Calculated properties

According to r2SCAN, CdHgAsCl in P3m1 (P = 0.5 GPa) has an average DOS within approximately ±0.2 eV of the Fermi level of 0.133 states/eV per atom.
According to PET-MAD-S 1.6 (machine-learned potential), Al3P2Sb in P3m1 has a cell volume per atom of 23.3 Å³/atom.